Task: estimate the DFT-PBEsol result for a scandium-on-tantalum substitution in TaTiMg (P4/nmm, no. 129) (1 out of 8).
Answer: substitution energy E_sub 0.59 eV

Task: estimate the DFT-r2SCAN result for a zinc-on-cobalt substitution (next to 2 Co, 6 Ni and 4 Pt) in Ni₃Pt₂Co₃ (P4̄m2, no. 115) (1 out of 12) (remark: doubtful: it includes the strain energy of another functional's geometry).
Answer: substitution energy E_sub -0.46 eV

Task: estimate the DFT-HSE06 result for a platinum-on-nickel substitution in L12 InNi₃ (1 out of 24) (remark: doubtful: the cells may be in different spin or electronic states, so their differences needn't come from the stated change).
Answer: substitution energy E_sub -0.90 eV

Q: What does DFT-PBEsol give for I substituting for Te (next to 1 Ag and 2 In) in AgIn5Te8 (P-42m) (1 in 16)?
A: The substitution energy E_sub is -0.01 eV.

Q: What does N12 give for an iron-on-iridium substitution in Al₄GaIr (Fddd, no. 70) (1 out of 4)?
A: The substitution energy E_sub is 1.78 eV.

Task: estimate the MS1 result for a gold-on-nickel substitution in Ga₆Ni₂Co (P3̄m1, no. 164) (1 out of 8) (remark: doubtful: it includes the strain energy of another functional's geometry).
Answer: substitution energy E_sub 0.16 eV

Task: estimate the DFT-PBEsol result for Sc substituting for Ti in D019 Ti3In (P63/mmc) (1 in 18).
Answer: substitution energy E_sub 0.14 eV

Q: What does DFT-HSE06 give for a chlorine-on-sulfur substitution (4-fold site) in VCu₃Ba₂S₆ (C2/c, no. 15) (1 out of 12) (remark: doubtful: it includes the strain energy of another functional's geometry)?
A: The substitution energy E_sub is -0.20 eV.

Q: What does WC give for V substituting for Mo in TiMoC2 (R-3m) (1 in 7) (remark: doubtful: it includes the strain energy of another functional's geometry)?
A: The substitution energy E_sub is -0.90 eV.

Q: What does MACE-MPA-0 (machine-learned potential) give for an iron-on-manganese substitution in Rh₃Mn₂Sb (P3̄m1, no. 164) (1 out of 12)?
A: The substitution energy E_sub is 0.63 eV.

Q: What does DFT-HSE06 give for Pb substituting for Al (site 1 of 2) in InAl2As3 (Cc) (1 in 12) (remark: doubtful)?
A: The substitution energy E_sub is 2.33 eV.

Task: estimate the r2SCAN+rVV10 result for an iron-on-hafnium substitution in OII-HfO₂ (1 out of 8).
Answer: substitution energy E_sub 8.48 eV

Task: estimate the DFT-r2SCAN result for In substituting for Cd in CdAl2SnO6 (P-3m1) (1 in 4).
Answer: substitution energy E_sub -2.30 eV

Task: estimate the DFT-r2SCAN result for an aluminum-on-zinc substitution in ZnMgSr (P6̄m2, no. 187) (1 out of 12).
Answer: substitution energy E_sub 0.07 eV

Q: What does DFT-HSE06 give for a nickel-on-manganese substitution in FeMn₃Hf₂ (R3̄m, no. 166) (1 out of 12) (remark: doubtful: it includes the strain energy of another functional's geometry)?
A: The substitution energy E_sub is -2.09 eV.

Q: What does DFT-HSE06 give for Pd substituting for Rh (site 1 of 2) in Rh3Ni2CuAl6 (C2/m) (1 in 9)?
A: The substitution energy E_sub is 0.66 eV.

Q: What does SevenNet-l3i5 (machine-learned potential) give for a zinc-on-mercury substitution in Hg₂CdMgTe₄ (I4̄2m, no. 121) (1 out of 8)?
A: The substitution energy E_sub is -0.56 eV.

Q: What does DFT-HSE06 give for an arsenic-on-platinum substitution in Cu3Au-type Cu₃Pt (1 out of 8)?
A: The substitution energy E_sub is 0.36 eV.

Q: What does BEEF-vdW give for a lithium-on-copper substitution in Al₂CuCo (Fm3̄m, no. 225) (1 out of 8)?
A: The substitution energy E_sub is -0.02 eV.

Q: What does DFT-PBEsol give for a zinc-on-silver substitution (next to 9 Ag and 1 Sc) in Ag₅Sc (P4/mmm, no. 123) (1 out of 20)?
A: The substitution energy E_sub is -0.14 eV.

Task: estimate the DFT-PBEsol result for a gold-on-iron substitution (next to 3 Co, 7 Fe and 4 Ge) in CoFe₄Ge₂ (R3̄m, no. 166) (1 out of 16).
Answer: substitution energy E_sub 1.44 eV

Task: estimate the DFT-r2SCAN result for a cadmium-on-indium substitution in BiInAg₄ (F4̄3m, no. 216) (1 out of 4) (remark: doubtful).
Answer: substitution energy E_sub 0.23 eV

Task: estimate the r2SCAN+SOC result for Sb substituting for Ge in Mg4Ir2GeSi (P-6m2) (1 in 4) (remark: doubtful: it includes the strain energy of another functional's geometry).
Answer: substitution energy E_sub 0.48 eV

Task: estimate the DFT-r2SCAN result for a hafnium-on-titanium substitution in Heusler AlPd₂Ti (1 out of 8).
Answer: substitution energy E_sub -0.20 eV